Computed values

We ran r²SCAN on In$_2$Zn$_3$Sr$_3$ (Cmcm) and found that its elastic constant (C44) is 19.7 GPa, its elastic constant (C55) is 19.6 GPa and its elastic constant (C66) is 21.6 GPa.

We ran r²SCAN on Al$_3$Zr$_3$C (Fd$\bar{3}$m) and found that its states at the Fermi level is 0.76 per eV per atom.

When Ru$_4$BaP$_{12}$ (Im$\bar{3}$) is calculated with r²SCAN, the volume is 15.8 Å³ per atom.

When Ga$_4$Rh$_4$La$_3$ (I$\bar{4}$3m) is calculated with r²SCAN, the volume is 20.7 Å³ per atom.

We ran r²SCAN+rVV10 on MnNa$_6$Se$_4$ (P6$_3$mc) and found that its nearest neighbours (Mn–Se) is 2.52 Å and its nearest neighbours (Na–Se) is 2.82 Å.

We ran r²SCAN on Fe$_2$Ca$_2$Si$_2$N (C2/m) and found that its states at the Fermi level is 0.36 per eV per atom.

When InFeCsF$_6$ (C2) is calculated with r²SCAN+U, the electrons per atom (filled shells, In 5p) is 0.5, the band centre from the valence band top (filled shells, In 5p) is -5.95 eV, the electrons per atom (filled shells, F 2p) is 5.7 and the band centre from the valence band top (filled shells, F 2p) is -4.96 eV.

When Rh$_{15}$Ce$_2$Si$_7$ (Pm$\bar{3}$m) is calculated with r²SCAN, the nearest neighbours (Rh–Si) is 2.33 Å and the nearest neighbours (Ce–Rh) is 2.41 Å.